DFT results

Task: estimate the AM05 result for Heusler MnIr2Al (Fm-3m).
Answer: lowest ω_opt(Γ) (< 0 if imaginary) 155.2 cm-1

Q: What does v2-sregTM give for tetragonal hafnium zirconium ruthenium nitride Hf2ZrRuN4 (P4mm, No. 99)?
A: The mean density of states in a window of roughly ±0.2 eV centred on E_F is 0.350 states/eV per atom.

Task: estimate the MACE-MPA-0 (machine-learned potential) result for L12 CrPd3 (Pm-3m) (remark: not the ground state).
Answer: lowest ω_opt(Γ) (< 0 if imaginary) 124.2 cm-1

Q: What does r2SCAN give for monoclinic potassium gallium selenide KGaSe2 (C2/c, No. 15)?
A: The minimum first-shell coordination distance d_min of K is 3.328 Å and the longest K bond length in the first coordination shell is 3.521 Å.

Q: What does GLLB-SC give for trigonal lead cadmium sulfide Pb5CdS6 (P-3m1, No. 164) (remark: doubtful)?
A: The CBM effective mass is 0.31 m₀.

Task: estimate the BEEF-vdW result for monoclinic BiO11SbTi4 (Cm, No. 8).
Answer: orientationally averaged effective hole mass (harmonic average) 2.135 m₀

Task: estimate the SOGGA result for monoclinic AlO4P (P2_1, No. 4) (biaxially strained by -1.2% in the (001) plane).
Answer: theoretical minimum vertical band gap 5.592 eV

Task: estimate the r2SCAN result for hexagonal lanthanum platinum zinc silicide La2PtZnSi2 (P-6m2, No. 187).
Answer: mean density of states in a window of roughly ±0.2 eV centred on E_F 0.727 states/eV per atom, direction-averaged Drude plasma frequency 2.474 eV, intraband plasma frequency ω_p (E ∥ ab) 2.817 eV, Drude plasma frequency for light polarized along c 1.575 eV, orientation-averaged ρλ product 21.91 10⁻¹⁶ Ω m² and (ρλ)_ab 18.09 10⁻¹⁶ Ω m²

Task: estimate the PET-OMat-S (machine-learned potential) result for rhombohedral As3Ga4InN2 (R3m, No. 160) (remark: without LO-TO splitting).
Answer: ω_max(Γ) 560 cm-1

Task: estimate the PBEsol result for BeLiVO4 (I-4) (+0.75% biaxial strain in the (100) plane).
Answer: mean atomic volume 11.1 Å³/atom

Task: estimate the PBEsol result for monoclinic magnesium hafnium oxide Mg2HfO4 (C2/m, No. 12) (biaxially strained by -2.25% in the (100) plane).
Answer: energy difference ΔE with respect to the unstrained lattice 10.37 meV per atom and average in-plane stress (tensile positive) -5.808 GPa

Q: What does r2SCAN give for tetragonal Br2Cl4Rb2Zr (I4/mmm, No. 139) (remark: without LO-TO splitting)?
A: The ω_max(Γ) is 310 cm-1.